compound, case, theory, remark, result
α-cristobalite SiO2(101) with 4.9 single silanols per nm², "reaction O-Fe(C5H5)* + N2H4 → O-Fe(NHNH2)* + CpH (co-reactant's ligand exchange; following O-H* + FeCp2 → O-Fe(C5H5)* + CpH; the grafted Fe is bonded to one O and one OH of the surface), 1.63 nm² cell", transition-state theory on r2SCAN+rVV10, this method missed its lab check on barriers; a lower path may exist; the products lie above the transition state, "log10 of the rate constant of crossing the barrier in s⁻¹ (from the adsorbed state, 400 °C) 2.7"
β-Si3N4(0001) with 6.0 NH2 and 6.0 NH per nm², "reaction N-SiHCl2* + NH2 → N-SiHCl(NH2)* + Cl (ligand's substitution by a radical; following N-H* + SiHCl3 → N-SiHCl2* + HCl; the grafted Si is bonded to one NH of the surface), 1.50 nm² cell", transition-state theory on r2SCAN+rVV10, not checked against measurements; a barrierless path may exist; a higher saddle may lie on the way; a lower path may exist; an electron probably moves on adsorption; the products lie above the transition state; the surface has already gained unpaired spins, "log10 of the rate constant of crossing the barrier in s⁻¹ (from the adsorbed state, 100 °C) -1.0; log10 of the rate constant of crossing the barrier in s⁻¹ (from the adsorbed state, 200 °C) 2.1; log10 of the rate constant of crossing the barrier in s⁻¹ (from the adsorbed state, 300 °C) 4.1; log10 of the rate constant of crossing the barrier in s⁻¹ (from the adsorbed state, 400 °C) 5.5"
Si(100)-(2×1):H with one H on each dimer atom, "etch step (*Si)Si(OH)3 + H2O(g) + H2O(g) → *SiH + H2O(g) + Si(OH)4(g) (H2O breaking the last Si-Si back bond, with a second H2O as the proton's relay; once the site has reacted with 2 H2O), cell area 1.18 nm²", transition-state theory on ωB97M-V//r2SCAN+rVV10 with a CCSD(T) cluster correction, r2SCAN+rVV10 missed its lab check on barriers; a higher saddle may lie on the way; the saddle may be that of another motion, "log10 of the rate constant of crossing the barrier in s⁻¹ (from the adsorbed state, 25 °C) -10.1; log10 of the rate constant of crossing the barrier in s⁻¹ (from the adsorbed state, 250 °C) -0.5; log10 of the rate constant of crossing the barrier in s⁻¹ (from the adsorbed state, 600 °C) 4.6"
H-terminated Si0.5Ge0.5(100)-(2×1) with one H per dimer atom, "etch step (*Si)Ge(OH)3 + H2O(g) + H2O(g) → *SiH + Ge(OH)4(g) + H2O(g) (H2O breaking the last Ge-Si back bond, with a second H2O as the proton's relay; once the site has reacted with 2 H2O), Ge site, reactant r(Ge-O) = 1.78, 1.79, 1.80 Å and r(Ge-Si) = 2.40 Å, rupture of the 2.40 Å bond, A_cell = 1.22 nm²", transition-state theory on HSE06-D3(BJ)//r2SCAN+rVV10 with a ωB97M-V cluster correction, r2SCAN+rVV10 missed its lab check on barriers; one random arrangement of the alloy; the relay never takes the proton, "log10 of the rate constant of crossing the barrier in s⁻¹ (from the adsorbed state, 25 °C) -22.3; log10 of the rate constant of crossing the barrier in s⁻¹ (from the adsorbed state, 250 °C) -7.5; log10 of the rate constant of crossing the barrier in s⁻¹ (from the adsorbed state, 600 °C) 0.3"